Task: estimate the r²SCAN result for O trapped at a vacancy of Hf in HfN (Fm-3m) (O next to 3 Hf and 4 N, including the vacancy's formation, O taken from O2 gas, removed Hf referred to the pure element) (remark: not checked against measurements; a site further from the vacancy may bind it more).
Answer: solution energy (without zero-point energy) 0.41 eV and solution energy (with zero-point energy) 0.47 eV

Task: estimate the PBE0-D3(BJ) on r²SCAN+rVV10 geometries result for one Kr atom in amorphous hydrogenated silicon carbonitride (a-SiCN:H) containing 21 at.% hydrogen (Si₄₆N₃₂C₂₆H₂₈ model) (most stable location in one simulation box, center-to-nearest-atom distance in undisturbed glass: 2.22 Å, shortest contact: Kr···H 2.28 Å) (remark: not checked against measurements; the glass is a bond-switching model).
Answer: solution energy (from the free gas, negative if bound) 0.26 eV

Q: What does r²SCAN+rVV10 on r²SCAN geometries give for a single Bi impurity in OSG (SiCOH) with a CH3/Si ratio of 1 (q = +2, midgap Fermi level, mean over the most stable site in each supercell) (remark: not checked against measurements; the glass is a bond-switching model)?
A: The solution energy (against bulk Bi) is 5.35 eV and the solution energy (against a free Bi atom) is 2.80 eV.

Task: estimate the r²SCAN on r²SCAN+rVV10 geometries result for one Kr atom in amorphous HfSiO4 (at one cell's lowest site, centred 2.59 Å from the nearest atom of the undisturbed glass, closest contact Kr to O 2.82 Å) (remark: not checked against measurements; a learned potential made the glass).
Answer: solution energy (from the free gas, negative if bound) 0.56 eV